{"compound": "MgZn7(O2)8", "space_group": "R-3, No. 148", "method": "r2SCANh", "volume [Å³/atom]": 9.5}
{"compound": "Zn3In2Te6", "space_group": "C2, No. 5", "method": "DFT-HSE06", "calculated least direct gap [eV]": 1.61, "calculated band gap with spin-orbit coupling [eV]": 1.31}
{"compound": "Ta2Ni3", "space_group": "I4/mmm, No. 139", "method": "DFT-r2SCAN", "calculated band gap [eV]": 0.00}
{"compound": "(210) YMg8Cu4 surface", "space_group": "I4/mmm, No. 139", "method": "DFT-r2SCAN", "surface energy [J/m2]": 1.07}
{"compound": "Rh3Zn5", "space_group": "Cmmm, No. 65", "method": "DFT-r2SCAN", "formation energy [eV/atom]": -0.43}
{"compound": "SrTa2Nb2O6", "space_group": "P4/mmm", "method": "DFT-r2SCAN", "elongation of the equilibrium shape": 1, "flatness of the equilibrium shape": 1.17, "share of the equilibrium shape on its main form of face [%]": 36, "mean surface energy of the equilibrium shape [J/m²]": 1.54, "formation energy of a 5 nm particle [eV per atom]": -2.495, "sphericity of the equilibrium shape": 0.89}
{"compound": "Ca16Ge15SbO48", "space_group": "P-1, No. 2", "method": "r2SCANh", "calculated band gap [eV]": 0.00}
{"compound": "(011) Hf4O surface", "space_group": "Cmce, No. 64", "method": "DFT-r2SCAN", "work function [eV]": 3.59}
{"compound": "Sc2PtSi3", "space_group": "Fmmm, No. 69", "method": "r2SCAN, quasi-harmonic to first order", "mean Grüneisen parameter at 300 K by r2SCAN": 1.44, "thermal pressure coefficient at 300 K by r2SCAN [MPa/K]": 3.06}
{"compound": "TiAs", "space_group": "P6_3/mmc, No. 194", "method": "r2SCAN+rVV10", "shear modulus [GPa]": 81, "Young's modulus [GPa]": 202}
{"compound": "(110) Sr4TiN4 surface", "space_group": "P-1, No. 2", "method": "DFT-r2SCAN", "surface energy [J/m2]": 0.84}
{"compound": "Bi2GeTe4", "space_group": "R-3m, No. 166", "method": "DFT-r2SCAN", "distance from the electrons' edge to the other spin's [eV]": 0.00, "electrons' distance to the next band at their edge [eV]": 0.09, "holes' least distance to the next band, among the states near their edge [eV]": 0.77, "hole mass in the lightest direction [mₑ]": 0.08, "hole mass in the heaviest direction [mₑ]": 1.22, "distance from the holes' edge to the other spin's [eV]": 0.00}